Computed values

Calculations on monoclinic Sr₃BiMnO₆ (strontium bismuth manganese oxide) in P2₁/c with r2SCAN+U yield a mean electron mass of 0.59 m_e.
Calculations on trigonal triniobium octabromide in P3̄m1 with r2SCAN+rVV10 yield a mean electron mass of 6.00 m_e.
Calculations on AsSF in P21/m with r2SCAN+rVV10 yield a mean electron mass of 0.57 m_e.
Calculations on monoclinic CsK₃Ag₂As₂ (cesium potassium silver arsenide) in Pm with r2SCAN+rVV10 yield a mean electron mass of 0.36 m_e.
Calculations on NaCd(BF4)F2 in C2 with r2SCAN yield a mean electron mass of 0.66 m_e.
With r2SCAN, we obtain for monoclinic CaPuO₂I in P2₁/m a mean electron mass of 5.90 m_e.
Calculations on monoclinic C₆H₅FN₂O₂ in P2₁/c with r2SCAN+rVV10 yield a mean electron mass of 3.60 m_e.
With r2SCAN, we obtain for monoclinic LiCuF₄ (lithium copper fluoride) in C2/m a mean electron mass of 1.60 m_e.
With r2SCAN+rVV10, we obtain for monoclinic C₁₇H₁₆O in P2₁ a mean electron mass of 3.30 m_e.
With r2SCAN+rVV10, we obtain for tetragonal Sr₃SnS₄ (strontium tin sulfide) in I4/mmm a mean electron mass of 0.23 m_e.
With r2SCAN+rVV10, we obtain for orthorhombic Ba₂CeZnS₅ (barium cerium zinc sulfide) in Cmc2₁ a mean electron mass of 29.00 m_e.
With r2SCAN+rVV10, we obtain for monoclinic C₁₇H₁₁CoN₃O₄ in Pc a mean electron mass of 28.00 m_e.